Calculated properties

Ga2Ca2O5 (#46), Mn_Ca defect, 1 in 8; HSEsol; computed largest energy gap near the Fermi level 3.505 eV; computed energy gap between occupied and unoccupied states 3.505 eV; total spin moment ms of the cell 5 Bohr magnetons; largest atomic spin magnetic moment 4.385 Bohr magnetons
LaScZnIn (P42/mmc); HISS; C33 70.88 GPa; C44 43.42 GPa; highest Gamma-point phonon wavenumber of the calculated cell 186.4 cm-1; νH 0.297; longitudinal sound velocity vl (polycrystalline) 4.013 km/s; polycrystalline shear wave velocity 2.156 km/s
ordered In0.2Al0.8P0.6Sb0.4 (11-20) (#160), 6.2 Å film; r²SCAN; conduction band minimum below the vacuum level 4.85 eV
Rh3Ti5 (#229), Co_Rh defect, 1 in 12; PBEsol; ΔE_sub 0.99 eV
Be2SnSiAs4 (I-4); GAM (remark: doubtful: it includes the strain energy of another functional's geometry); E_f 0.14 eV/atom
Al8Mn5 (#160), Fe_Al defect (next to 9 Al and 3 Mn), 1 in 16; PBEsol; density of states N(E) averaged over approximately EF ± 0.4 eV 0.695 states/eV per atom; spin polarization near EF -9.82 %; total spin moment ms of the cell 2.893 Bohr magnetons; largest atomic spin magnetic moment 1.060 Bohr magnetons
ordered PbS0.5Te0.5 (11-20) (#160), 12.8 Å film; HSE06; computed minimum vertical band gap 1.747 eV
Cu2InAlTe4 (I-42m); vdW-DF3-opt2; computed largest energy gap near the Fermi level 0.204 eV; computed energy gap between occupied and unoccupied states 0.204 eV
Ir8Nb (110) (#139), 11.6 Å film; r²SCAN; surface formation energy 3.00 J m-2
Ta4C2N (11-20) (#166), 4.7 Å film; r²SCAN; mean nearest-neighbour (NN) spacing 2.083 angstrom; film thickness t from the outermost nuclear positions 3.128 angstrom; minimum interatomic distance 2.031 angstrom
Sn3Se4, two-dimensional (2D) nanosheet; HSE06; density of states N(E) averaged over approximately EF ± 0.4 eV 0.375 states/eV per atom
TlAg2NaSe2 (#164); r²SCAN; lattice parameter along the a axis 4.512 angstrom; lattice parameter c 8.315 angstrom
In2SSe2 (#12); rVV10 (remark: without LO-TO splitting); ω_max(Γ) 287 cm-1
tungsten trioxide (#129), Er_W defect, 12.5% Er; PBEsol; lattice parameter along the a axis 5.389 angstrom; lattice parameter c 3.981 angstrom; ⟨d⟩ from the doped site to its 6 NNs 2.086 angstrom; atomic volume change ΔΩ/Ω0 4.100 %
CuNi3 (100) (#44), 3.7 Å film; r²SCAN; net spin moment 0.61 μB per atom
AgAu4Pd4 (#139); PET-MAD-S 1.6 (machine-learned potential); C44 43.85 GPa; νH 0.380; longitudinal sound velocity vl (polycrystalline) 3.487 km/s; polycrystalline shear wave velocity 1.535 km/s; Debye temperature from elastic constants 203.1 K
CdSiP2 (I-42d), V substituting for Cd, 1 in 10; PBEsol+DMFT; largest local d moment surviving at long times in the paramagnet 2.875 Bohr magnetons; maximum instantaneous local moment of a d shell 3.065 Bohr magnetons
Sr2RhPt3Si4 (P-4m2); r²SCAN; density of states N(E) averaged over approximately EF ± 0.4 eV 0.460 states/eV per atom
FeAl3La4C4N4 (#121); MACE-MPA-0 (machine-learned potential); E_f -0.56 eV/atom
InVTi (#107); LDA; net spin moment 0.33 μB per atom
PdNiPt4Ir6 (#2); HSE06; E_f 0.08 eV/atom
ZnCaO2 (#152); HSE06; lattice parameter along the a axis 5.474 angstrom; lattice parameter c 6.406 angstrom; density ρ 4.119 g/cm³; mean nearest-neighbour (NN) spacing 2.018 angstrom; minimum interatomic distance 1.928 angstrom
MgCa2AsSb (#36); PBEsol; hole effective mass (harmonic mean over directions) 0.464 m_e; polycrystalline shear modulus in the Voigt-Reuss-Hill approximation 25.95 GPa; Young's modulus (Voigt–Reuss–Hill average) 64.65 GPa; νH 0.246; longitudinal sound velocity vl (polycrystalline) 4.571 km/s
ZnAg8Au2, (001)-oriented slab, about 12 Å thick (on the ordered crystal's own axes), with Cd for the outermost Ag; rMS-RPBEl; computed VBM–CBM gap 0.00 eV